Simulation summary

A neutral nickel vacancy (site 3 of 3) in Al6Ni5Pt (space group Pmmm, orthorhombic) (24-atom host supercell, chemical potentials taken from the elemental phases) was studied in SevenNet-l3i5 (machine-learned potential), where its defect formation energy equals 0.85 eV.
Ca2IrPdZn (space group Imm2) was studied in PBEsol, where its energy of formation equals -0.51 eV/atom.
A silver-on-niobium substitution in Nb3S4 (space group P63/m, hexagonal) (1 out of 12) was studied in r²SCAN, where its lattice constant a equals 9.675 Å, its lattice constant c equals 3.439 Å, its mean distance from the doped site to its 8 nearest neighbours equals 2.768 Å and its change in volume per atom equals 2.401 %.
Pt4RhCuTi6 (space group I4/mmm, tetragonal) was studied in r2SCAN+SOC, where its energy of formation equals -0.77 eV/atom.